A Ga atom (bonded to 5 O at 1.88 to 2.01 Å) in Ga2O3 in the amorphous state (defect-free, quenched sample 8) was studied in HSE06 on r2SCAN geometries (remark: such values missed their lab check; a learned potential made the glass; the sign means little, as η is near 1), where its C_Q(⁷¹Ga) equals -18.8 MHz.